DFT results

Mo3Si (Pm-3n), dissolved Mn, rich limits set by the pure elements or spontaneous vacancies, ignoring other compounds / PBEsol on r2SCAN geometries (remark: the same calculation in r2SCAN missed its lab check; this route is in doubt) / equilibrium E_a for Mo-vacancy-assisted diffusion from the ground-state site, Mo-rich 4.86 eV / activation energy for Mo-vacancy-mediated diffusion at equilibrium under Si-rich conditions, referenced to the most stable site 4.17 eV
hexagonal MoP (P-6m2), Ga solute, rich limits from the elemental reference phases or the onset of spontaneous vacancy formation, neglecting secondary compound phases / RPBE on r2SCAN geometries (remark: the same calculation in r2SCAN missed its lab check; this route is in doubt) / equilibrium E_a for Mo-vacancy-assisted diffusion from the ground-state site, Mo-rich 8.33 eV / activation energy for Mo-vacancy-mediated diffusion at equilibrium under P-rich conditions, referenced to the most stable site 4.57 eV
hexagonal MoC (P-6m2), La solute, rich limits from the elemental reference phases or the onset of spontaneous vacancy formation, neglecting secondary compound phases / PBEsol on r2SCAN geometries (remark: the same calculation in r2SCAN missed its lab check; this route is in doubt) / equilibrium E_a for Mo-vacancy-assisted diffusion from the ground-state site, Mo-rich 8.05 eV / activation energy for Mo-vacancy-mediated diffusion at equilibrium under C-rich conditions, referenced to the most stable site 7.60 eV